First-principles data

Within r²SCAN, K1 Pt1 Tl1 (space group Pnma) is found to have a λ⟨ω²⟩ of 15 meV² and a r2SCAN logarithmically averaged phonon energy ħω_log of 6.3 meV.
Within GGA-PBEsol, NaCl-type LaSe is found to have a λ⟨ω²⟩ of 70 meV² and an ω_log of 12.2 meV.